First-principles data

According to r²SCAN, a neutral cadmium monovacancy (next to 4 S) in Cd6 S4 Se1 Te1 (space group R3) (24-atom supercell, referenced to the pure elements) has a formation energy E_f of 4.31 eV.
According to HSE12, Co1 Cu1 Ru1 (space group P-3m1) has a density of states within about 0.2 eV of the Fermi energy of 0.305 states/eV per atom, a DOS spin polarization near E_F of -18.39 % and a maximum spin magnetic moment on a single atom of 2.132 Bohr magnetons.
According to r²SCAN, Cu2 La1 Ni2 Sc1 (space group P-3m1) has an atomic volume of 17.4 A^3/atom.
At the r²SCAN level, Hf4 N4 V1 (1 0 0) (space group I4/m) (film thickness 13.8 Å) shows a γ_surf of 2.12 J/m^2.
At the r²SCAN level, a neutral platinum monovacancy in La1 Pt1 (space group Cmcm) (24-atom supercell, La-rich conditions) shows a formation energy E_f of -0.14 eV.
At the GGA-PBEsol level, rhodium on the beryllium site in Be1 O1 (space group P4_2/mnm) (1-in-16 replacement) shows a net spin magnetic moment per cell of 3 Bohr magnetons.
At the HISS level, CoFeNiO4 (space group Imma) shows a maximum spin magnetic moment on a single atom of 4.028 Bohr magnetons.
At the GGA-PBEsol level, Al substituting for Mg in MgIrP (space group Pnma) (1 in 8) shows a density of states within about 0.4 eV of the Fermi energy of 0.341 states/eV per atom.
At the HSE level, D019 WIr3 (10-11) (film thickness 16.1 Å) shows an E_vac − E_F of 4.80 eV.
According to DFT-LDA, Y8Zn2In (space group C2/m) has a density of states within about 0.4 eV of the Fermi energy of 0.979 states/eV per atom.
At the r²SCAN level, Pb1 S5 Sr4 (1 0 0) (space group I4/mmm) (film thickness 8.4 Å) shows a conduction band minimum below the vacuum level of 2.38 eV.
At the MACE-MPA-0 (machine-learned potential) level, a neutral O interstitial in RbZn4P3 (space group R-3m) (32-atom cell, from the pure elements) shows a formation energy E_f of -2.35 eV.